O vacancy whose neighbors include 2 N in place of 2 O, near the interface of a-Al2O3 on a-InGaZnO4, 1.5 Å into the amorphous InGaZnO4 from interface 1
functional: r2SCAN
remark: one site in one model; the glass itself may hold the carrier; the same calculation in HSE06 missed its lab check
thermodynamic charge-state transition energy (+3/+2) measured from the valence band top of amorphous InGaZnO4: 0.40 eV
thermodynamic charge-state transition energy (+2/0) measured from the valence band top of amorphous InGaZnO4: 1.36 eV

interstitial O near the interface of amorphous SiO2 on amorphous InGaZnO4, 1.1 Å into the amorphous InGaZnO4 from interface 2, bonded to 3 In at charge +2, bonded to 1 Ga + 2 Zn at charge -2
functional: HSE06
remark: one site in one model; the glass itself may hold the carrier; the defect moves or rebonds away from this site; not converged with the cell's size; this method missed its lab check
thermodynamic charge-state transition energy (+2/+1) measured from the valence band top of amorphous InGaZnO4: 0.68 eV
(+2/+1) charge transition level below the CBM of amorphous InGaZnO4: 1.95 eV
thermodynamic charge-state transition energy (+2/+1) measured from the valence band top of amorphous SiO2: 1.84 eV
(+2/+1) charge transition level below the CBM of amorphous SiO2: 5.63 eV
thermodynamic charge-state transition energy (0/-2) measured from the valence band top of amorphous InGaZnO4: 1.90 eV
(0/-2) charge transition level below the CBM of amorphous InGaZnO4: 0.72 eV